DFT results

At the r2SCAN level, a sheet of Ta2WMo2S10 in Cm (1 layer) shows a DOS within ~0.2 eV of E_F of 0.322 states/eV per atom.
At the r2SCAN level, a neutral v_Cl center in ClCuH3N in I2_13, no. 199 (48-atom host supercell) shows a M_tot per cell of 1 μ_B and a largest local spin magnetic moment μ_spin of 0.131 μ_B.
According to mBEEF, a (100)-oriented BaGa2GeIn surface in C2, no. 5 (4.8 Å slab) (remark: doubtful: it includes the strain energy of another functional's geometry) has a surface energy σ of 0.51 J m⁻².
According to PBEsol, a neutral P vacancy (site 2 of 3) in Nb8As3P5 in Cmm2 (32-atom cell) has a DOS within ~0.4 eV of E_F of 0.396 states/eV per atom.
At the PBEsol level, a thin film exposing the (10-10) face of IrLa2 (thickness ≈ 11 Å) shows an a-axis lattice constant of 4.203 Å, a b lattice parameter of 6.537 Å, an average distance from each atom to its closest neighbor of 2.765 Å and a z_max − z_min of the atomic positions of 9.116 Å.
At the r2SCAN level, BiCuPd14 in Amm2, no. 38 shows an a-axis lattice constant of 9.108 Å, a b lattice parameter of 5.617 Å and a lattice parameter c of 9.557 Å.
At the PBEsol level, AlCuNi2 in I-4m2, no. 119 shows an a-axis lattice constant of 3.557 Å and a lattice parameter c of 7.117 Å.
At the r2SCAN+D3(BJ) level, a neutral As_i center in Al2As3In3P2 in Imm2, no. 44 (30-atom supercell, referenced to the pure elements) (remark: doubtful: it includes the strain energy of another functional's geometry) shows an energy of formation of 2.87 eV.
According to HSEsol, Ir4Ni2Pd3 in Immm has a DOS within ~0.4 eV of E_F of 0.917 states/eV per atom and an enthalpy of mixing ΔH_mix from the I4/mmm end members Ir4Ni5 and Ir4Pd5 of 32.66 meV/atom.
According to r2SCAN, a (10-10)-oriented Co3GaMg2 surface in P6_3/mmc, no. 194 (12.6 Å slab) has a total magnetic moment per atom of 0.73 μB/atom.
At the PET-OMat-S (machine-learned potential) level, AuPt2 in P-3m1, no. 164 shows a cell volume per atom of 16.3 Å³ per atom.
According to r2SCAN, a (11-20)-oriented Cl6GeRbSc surface in P312, no. 149 (6.7 Å slab) has an ionisation energy of 7.31 eV.
At the r2SCAN level, Cd2Mg3O8Zn3 in Pm, no. 6 shows an a-axis lattice constant of 5.719 Å, a b lattice parameter of 3.321 Å and a lattice parameter c of 10.82 Å.
At the r2SCAN level, a neutral v_Mg center in Bi4MgSr2Zn in C2, no. 5 (32-atom host supercell) shows a theoretical occupied-unoccupied gap of 0.000 eV.
According to HSE06, a (10-11) film of Au3SnBi3 (about 14 Å thick (on the ordered crystal's own axes)) has an electron work function of 4.06 eV.
At the HSE06 level, a neutral Ti_Ga center in AlGaTi in I4_1/amd, no. 141 (24-atom host supercell) shows a DOS within ~0.4 eV of E_F of 0.357 states/eV per atom.